MnW2B2 (P4/mbm, tetragonal)
functional: HSE12
remark: not the ground state
N(E) within ~0.4 eV of E_F: 0.204 states/eV per atom
spin polarization near E_F: 40.73 %
maximum local spin moment: 3.585 Bohr magnetons

Ir4SeO7 (P1, triclinic), distant pair
functional: r²SCAN
N(E) within ~0.4 eV of E_F: 0.503 states/eV per atom
pair interaction energy (negative = attractive): -0.844 eV

BaSrPdAg (F-43m), neutral Ba vacancy, 32-atom cell
functional: HSE06
N(E) within ~0.4 eV of E_F: 0.397 states/eV per atom

Nb2Zr2CN (P4mm, tetragonal), neutral carbon-on-nitrogen antisite defect, 24-atom simulation cell
functional: BEEF-vdW
N(E) within ~0.4 eV of E_F: 0.716 states/eV per atom

cubic Laves phase Co2Y (Fd-3m, cubic), strontium-on-yttrium substitution, doped with 6.25% strontium
functional: optPBE-vdW
N(E) within ~0.4 eV of E_F: 1.253 states/eV per atom
spin polarization near E_F: -41.62 %
M_tot per cell: 24.54 Bohr magnetons
maximum local spin moment: 0.925 Bohr magnetons

V2NbMoS8 (Imm2), Hf substituting for V, 1 in 4
functional: HSE06+D3(BJ)
remark: doubtful: the cells may be in different spin or electronic states, so their differences needn't come from the stated change
N(E) within ~0.4 eV of E_F: 0.174 states/eV per atom
spin polarization near E_F: 27.51 %

CoTi6Se2 (P31m, trigonal), neutral cobalt-on-titanium antisite defect (12-fold site), 27-atom simulation cell
functional: r²SCAN
N(E) within ~0.4 eV of E_F: 0.754 states/eV per atom

AgCoBa2N (P4/mmm, tetragonal), neutral silver vacancy, 30-atom simulation cell
functional: r²SCAN
N(E) within ~0.4 eV of E_F: 0.515 states/eV per atom

Ga4InPt3Ca2 (P-4m2, tetragonal), neutral platinum vacancy (8-fold site), 30-atom simulation cell
functional: r2SCAN+SOC
N(E) within ~0.4 eV of E_F: 0.432 states/eV per atom

Heusler AlTiZr2, scandium-on-zirconium substitution, substituted fraction x = 1/16
functional: r²SCAN
N(E) within ~0.4 eV of E_F: 0.716 states/eV per atom
spin polarization near E_F: -15.73 %
M_tot per cell: 21.93 Bohr magnetons
maximum local spin moment: 1.790 Bohr magnetons

Mo4V19ZrSi8 (I-4m2, tetragonal)
functional: HSE12
N(E) within ~0.4 eV of E_F: 0.639 states/eV per atom

Ni3Ti4 (R-3, rhombohedral)
functional: GGA-PBEsol
N(E) within ~0.4 eV of E_F: 1.328 states/eV per atom

Pd3PtLa4 (Pmm2, orthorhombic)
functional: LAK
N(E) within ~0.4 eV of E_F: 0.739 states/eV per atom

Ni9PtMn2 (Cmmm, orthorhombic)
functional: LDA
N(E) within ~0.4 eV of E_F: 1.458 states/eV per atom
spin polarization near E_F: -10.45 %
maximum local spin moment: 3.169 Bohr magnetons

Au3SbBi2 (Cmcm, orthorhombic)
functional: HSE06
N(E) within ~0.4 eV of E_F: 0.371 states/eV per atom

Al2AsSb (Cm, monoclinic), germanium-on-antimony substitution (site 2 of 3), substituted fraction x = 1/8
functional: HSE06
N(E) within ~0.4 eV of E_F: 0.259 states/eV per atom

Au6Ag2Zn3 (C2/m)
functional: HSE06
N(E) within ~0.4 eV of E_F: 0.217 states/eV per atom

VTa3NbC5 (R3m), Mo substituting for Ta (site 3 of 3), 11.1% Mo
functional: GGA-PBEsol
N(E) within ~0.4 eV of E_F: 0.400 states/eV per atom

TaTi4Ge3 (I4/mcm, tetragonal)
functional: r2SCAN+SOC
N(E) within ~0.4 eV of E_F: 0.750 states/eV per atom

GaIrZr4 (P4/mcc, tetragonal)
functional: r2SCAN+SOC
N(E) within ~0.4 eV of E_F: 1.105 states/eV per atom

LiCo6Ge6 (P-31m), Sb substituting for Ge (site 3 of 3), 1 in 18
functional: GGA-PBEsol
N(E) within ~0.4 eV of E_F: 0.723 states/eV per atom

CrMo2TiN4 (Cm, monoclinic), carbon-on-nitrogen substitution (next to 3 Cr and 3 Ti), substituted fraction x = 1/16
functional: r²SCAN
N(E) within ~0.4 eV of E_F: 0.337 states/eV per atom
spin polarization near E_F: -14.50 %
M_tot per cell: 2.288 Bohr magnetons
maximum local spin moment: 2.348 Bohr magnetons

Cu3Ni (P4/mmm, tetragonal), neutral oxygen interstitial, 32-atom simulation cell
functional: PBEsol+U
N(E) within ~0.4 eV of E_F: 0.397 states/eV per atom

NiRuW2 (P4/mmm, tetragonal)
functional: r2SCAN+SOC
N(E) within ~0.4 eV of E_F: 0.559 states/eV per atom

Pd2Si (P31m)
functional: r2SCAN+rVV10
N(E) within ~0.4 eV of E_F: 0.212 states/eV per atom

CuNi4La (P-6m2, hexagonal), silver-on-copper substitution, substituted fraction x = 1/6
functional: r²SCAN
N(E) within ~0.4 eV of E_F: 0.776 states/eV per atom
spin polarization near E_F: -43.86 %
maximum local spin moment: 0.361 Bohr magnetons

RhRuSrP2 (I-4m2, tetragonal), potassium-on-strontium substitution, substituted fraction x = 1/5
functional: HSE06
N(E) within ~0.4 eV of E_F: 0.210 states/eV per atom

1T-PtSe2 (P-3m1), neutral Pt vacancy, 27-atom cell
functional: rev-vdW-DF2
remark: doubtful: the cell, or its vacuum, may be too small for this result
N(E) within ~0.4 eV of E_F: 0.313 states/eV per atom

Al2Co2Ti (I4/mmm, tetragonal), hafnium-on-titanium substitution, substituted fraction x = 1/5
functional: r²SCAN
N(E) within ~0.4 eV of E_F: 0.796 states/eV per atom
spin polarization near E_F: -39.13 %
M_tot per cell: 16.14 Bohr magnetons
maximum local spin moment: 1.633 Bohr magnetons

Ni3PtCo4 (Pmma, orthorhombic), neutral cobalt vacancy (site 2 of 2), 32-atom simulation cell
functional: r²SCAN
N(E) within ~0.4 eV of E_F: 0.819 states/eV per atom
spin polarization near E_F: -66.77 %
M_tot per cell: 39.29 Bohr magnetons
maximum local spin moment: 2.111 Bohr magnetons

Ti5FeN6 (C2/m)
functional: HSE06
remark: not the ground state
N(E) within ~0.4 eV of E_F: 0.268 states/eV per atom
spin polarization near E_F: -6.48 %
maximum local spin moment: 3.566 Bohr magnetons

RhCuAl2 (Fm-3m), neutral Cu-on-Al antisite, 32-atom cell
functional: r2SCAN+SOC
N(E) within ~0.4 eV of E_F: 0.354 states/eV per atom